Simulation summary

## YAg3P (P4mm)
WC results
density of states N(E) averaged over approximately E_F ± 0.4 eV: 0.363 states/eV per atom

## TaWV2S8 (Pmm2)
rVV10 results
density of states N(E) averaged over approximately E_F ± 0.4 eV: 0.469 states/eV per atom
spin polarization near the Fermi level: -9.65 %
isotropic shear modulus μ (Hill approximation): 28.06 GPa
aggregate Young's modulus Y (VRH): 71.56 GPa
max. atomic spin moment m_s: 1.048 μB
Poisson's ratio (Hill): 0.275

## triclinic Nb3Mo2WRu3Ni3 (P-1, No. 2)
HSE06 results
density of states N(E) averaged over approximately E_F ± 0.4 eV: 0.577 states/eV per atom
mixing enthalpy with respect to Pmmm NbMoRuNi and Pmmm NbWRuNi: -1.722 meV per atom

## TaNb2C2 (P4/mbm)
r2SCAN results
density of states N(E) averaged over approximately E_F ± 0.4 eV: 0.418 states/eV per atom
maximum zone-centre phonon frequency ω_max of the modelled cell: 550.8 cm-1
mixing enthalpy with respect to P4/mbm Nb3C2 and P4/mbm Ta3C2: -9.073 meV per atom

## orthorhombic TiAgGa (Amm2, No. 38), lattice fixed to that of ScAgGa
MS-B86bl results
density of states N(E) averaged over approximately E_F ± 0.4 eV: 0.837 states/eV per atom

## rhombohedral Ga2B5As2Sb5 (R3m, No. 160)
vdW-DF3-opt2 results
density of states N(E) averaged over approximately E_F ± 0.4 eV: 0.152 states/eV per atom

## rhombohedral GaAl6N3As4 (R3m, No. 160), lattice fixed to that of GaAl6N3P4
r2SCAN results
density of states N(E) averaged over approximately E_F ± 0.4 eV: 0.066 states/eV per atom

## Sn3STe3Se2 (P1)
LDA results
density of states N(E) averaged over approximately E_F ± 0.4 eV: 0.536 states/eV per atom
isotropic shear modulus μ (Hill approximation): 12.45 GPa
aggregate Young's modulus Y (VRH): 33.64 GPa
maximum zone-centre phonon frequency ω_max of the modelled cell: 245.3 cm-1
Poisson's ratio (Hill): 0.352